The neutral nickel vacancy (V$_{Ni}$) in orthorhombic Ir$_{3}$Ni (Pmmm) (32-atom simulation cell) was studied in r2SCAN+SOC, where its mean density of states in a window of roughly ±0.4 eV centred on E$_{F}$ equals 1.090 states/eV per atom.
Within MACE-MPA-0 (machine-learned potential), monoclinic Sr$_{2}$Cu$_{2}$Zn (C2/m) is found to have an isotropic shear modulus μ (Hill approximation) of 16.40 GPa, a Young's modulus (Voigt–Reuss–Hill average) of 41.22 GPa, a Voigt-Reuss-Hill Poisson ratio ν$_{VRH}$ of 0.257, a longitudinal sound velocity v$_{l}$ (polycrystalline) of 3.235 km/s, a polycrystalline transverse sound velocity of 1.851 km/s and an elastic Debye temperature θ$_{D}$ of 208.0 K.